Simulation summary

extra Ca atom in OSG (SiCOH) with a CH3:Si ratio of 1:3, charge state +2, averaged over cells by HSE06 on r2SCAN geometries (remark: not checked against measurements; the glass is a bond-switching model) => barrier to migrate 10 Å from its lowest site 1.25 eV
Ir atom inserted into amorphous HfSiO4, charge state +1, averaged over cells by r²SCAN (remark: not checked against measurements; a learned potential made the glass) => barrier to migrate 10 Å from its lowest site 2.47 eV
an extra Mo atom in organosilicate glass (SiCOH) with one methyl group to three Si, charge +1, mean over cells by r2SCAN+rVV10 on r2SCAN geometries (remark: not checked against measurements; the glass is a bond-switching model) => barrier to migrate 10 Å from its lowest site 0.73 eV
Rh atom inserted into amorphous HfO2, charge state +1, averaged over cells by PBEsol on r2SCAN geometries (remark: not checked against measurements; a learned potential made the glass; an electronic state is unsure; a lower path may be missing) => barrier to migrate 10 Å from its lowest site 3.15 eV